DFT results

1. tetragonal Ni9PdAl2 (space group P4/mmm, No. 123): r2SCAN meta-GGA Pd magnetic moment 0.23 μB, Al magnetic moment -0.03 μB